| Crystal | System | Theory | Remark | Standard Gibbs energy change at 25 °C [kJ/mol] |
|---|---|---|---|---|
| the aqueous conversion of [Sb(H2SiO4)(OH)2(H2O)]⁻ (seesaw, singlet, ligand bound by 1 O, protonated at O ×2) to [Sb(H3SiO4)(OH)3]⁻ (seesaw, singlet, ligand bound by 1 O, protonated at O ×3) | balanced by liquid water; ligand, in any protonation state: silicate | PBE0-D3(BJ)/SMD//B3LYP-D4 with no outer waters | not checked against measurements | -6.1 |
| aqueous conversion of [La(C5H7O2)(H2O)7]²⁺ (tricapped trigonal prismatic, singlet, ligand bound by 2 carbonyl O) to [La(C5H7O2)(H2O)5]²⁺ (capped octahedral, singlet, ligand bound by 2 carbonyl O) | balanced by liquid water; ligand, in any protonation state: acetylacetonate | LC-ωPBE-D3(BJ)/SMD//B3LYP-D4 with no outer waters | not checked against measurements | -0.8 |
| aqueous conversion of [NbO(H3SiO4)(OH)2(H2O)2] (distorted octahedral, singlet, ligand bound by 1 O, protonated at O ×3) to [NbO(H3SiO4)(OH)2(H2O)] (trigonal bipyramidal, singlet, ligand bound by 1 O, protonated at O ×3) | balanced by liquid water; ligand, in any protonation state: silicate | PBE0-D3(BJ)/SMD//B3LYP-D4 with no outer waters | not checked against measurements | 1.1 |
| aqueous conversion of [MoO2(C2H3O2)(C2H4O2)(OH)(H2O)] (distorted octahedral, singlet, ligand bound by 2 carboxyl O, protonated at carboxyl O) to [MoO2(C2H3O2)(C2H4O2)(OH)] (octahedral, singlet, ligand bound by 3 carboxyl O, protonated at carboxyl O) | balanced by liquid water; ligand, in any protonation state: acetate | r²SCAN-D4/SMD//B3LYP-D4 with no outer waters | not checked against measurements | -12.5 |